Simulation summary

With PBE0-D3(BJ)/SMD//B3LYP-D4, we obtain for Mo–O bond cleavage in MoO₂(OH)-OMoO₂OH (a cluster model of MoO₃) by HF in aqueous solution (3 additional explicit waters, etchant concentration 1 mol/L, via initial coordination of the entering group to the metal) (remark: this method missed its lab check; the change with temperature is unreliable; the metal has fewer neighbors than in many solids, so may react far more easily than its film; the metal may hold too few waters; ωB97M-V's barriers on metals are below measured ones; forms with a further bridge, which can be much lower, were left out) a log10 of the Eyring rate per bond in s⁻¹ (80 °C, 1 mol/L of etchant) of 5.4. Calculations on the aqueous cleavage of the Si-O bond of SiF3-OTi(OH)3 (a cluster model of a silicate of Ti) by water (3 further explicit waters, in pure water, associative path) with PBE0-D3(BJ)/SMD//B3LYP-D4 (remark: this method missed its lab check; the change with temperature is unreliable; the vibrations don't confirm a saddle; the metal has fewer neighbors than in many solids, so may react far more easily than its film; the metal may hold too few waters; forms with a further bridge, which can be much lower, were left out) yield a log10 of the Eyring rate per bond in s⁻¹ (80 °C, in pure water) of 3.9 and a log10 of the Eyring rate per bond in s⁻¹ (160 °C, in pure water) of 3.8. Calculations on Si–H bond cleavage in the silicon cluster model Si(SiH₃)₃-H by OH⁻ in aqueous solution (no added explicit water, 1 mol L⁻¹ etchant, associative reaction path) with r²SCAN-D4/SMD//B3LYP-D4 (remark: this method missed its lab check; the change with temperature is unreliable; with so few waters the barrier may be far off) yield a log10 of the Eyring rate per bond in s⁻¹ (80 °C, 1 mol/L of etchant) of 6.5. With LC-ωPBE-D3(BJ)/SMD//B3LYP-D4, we obtain for Si–N bond scission by aqueous HF/HCl in the SiN_x model cluster Si(NHSiH₃)(NH₂)₂-NH₂ (associative route in 1 M pre-associated etchant with 3 extra explicit solvent waters) (remark: this method missed its lab check; the change with temperature is unreliable; ωB97M-V's Si-N barriers are far below those from measured etch rates) a log10 of the Eyring rate per bond in s⁻¹ (80 °C, 1 mol/L of preassociated etchant) of 7.6.